First-principles data

## strontium pyrotantalate (Cmcm, #63), 5 GPa
r2SCAN results
calculated lowest direct band-gap energy E_dir: 3.474 eV
experiment: Sr2Ta2O7 (Cmcm) at ambient pressure: band gap = 4.6 eV (powder)

## Tl2H2I3Br (Fmm2, #42)
PBEsol results
bulk modulus B: 16 GPa

## GaPtCoTi (I-4m2, #119)
TM results
enthalpy of formation: -0.70 eV/atom

## Sr2RuH6 (Fm-3m)
LDA results
electron band mass: 0.68 m_e

## CdHe2HfF6 (Fm-3m, #225)
mBJ results
calculated lowest direct band-gap energy E_dir: 9.780 eV

## MgHg2PbTe2S2 (C2, #5)
PBEsol results
enthalpy of formation: -0.39 eV/atom

## C15 V2Ta, biaxial ε∥ = +0.8%, (111) plane
HISS results
calculated band gap: 0.00 eV
experiment: unstrained V2Ta (C-15, Fd-3m): band gap = 0 eV (a metal, no gap)

## RhPdMnHf (F-43m, #216)
PBEsol results
mean atomic volume: 15.6 Å3/atom

## CaGeO (P4/nmm, #129), using the CaGeN cell parameters
r2SCAN results
(ρλ)_c: 39.44 10⁻¹⁶ Ω m²

## ZrNbAs2 (P-6m2)
MS-PBEl results
mean atomic volume: 19.1 Å3/atom

## PtNiCu2 (P4/mmm, #123), using the Cu2NiCo cell parameters
r2SCAN results
frequency of the lowest Γ-point optical mode (negative values denote imaginary frequencies): 148.0 cm-1

## BaPdSb (P-6m2)
r2SCAN+rVV10 results
density of states within about 0.2 eV of the Fermi energy: 0.640 states/eV per atom
mean carrier speed at the Fermi energy: 4.583 10⁵ m/s

## ZrCaB4 (P6/mmm, #191)
HSEsol+SOC results
frequency of the lowest Γ-point optical mode (negative values denote imaginary frequencies): 200.4 cm-1

## Pb2Pt2Al4CaSr (Amm2, #38)
rev-vdW-DF2 results
density of states within about 0.4 eV of the Fermi energy: 0.366 states/eV per atom
SrAl2PtPb–CaAl2PtPb mixing energy (I4mm endmembers as reference): 5.311 meV atom⁻¹

## AgIn3P2Se2 (P-4m2)
HSEsol results
calculated lowest direct band-gap energy E_dir: 0.814 eV

## Zn2MgSSe2 (Imm2, #44)
TASK results
calculated lowest direct band-gap energy E_dir: 3.460 eV

## GaRb3H6 (Fm-3m, #225)
WC results
mean atomic volume: 16.9 Å3/atom

## Y3PdAl3Ge2 (P-62m)
MACE-MPA-0 (machine-learned potential) results
bulk modulus B: 81 GPa

## K4NiSb2S8 (P-1), on the lattice of K4NiP2S8
r2SCAN results
calculated lowest direct band-gap energy E_dir: 1.271 eV

## TlCuPtMg (F-43m, #216)
PET-OMAD-S (machine-learned potential) results
C11: 106.5 GPa
C12: 109.8 GPa
C44: 48.63 GPa

## TaTi4C5 (I4/m)
PBEsol results
bulk modulus B: 284 GPa

## ZnHgMg2Te2Se2 (Pmm2, #25)
LDA results
remark: doubtful
static dielectric constant: 11.3

## InAlO2 (P63/mmc)
LDA results
enthalpy of formation: -2.49 eV/atom

## β1-AlCu3, -1.5% uniaxial deformation along [111]
EAM (force field) results
strain energy Es: 2.502 meV atom⁻¹
uniaxial stress σ (positive in tension): -5.161 GPa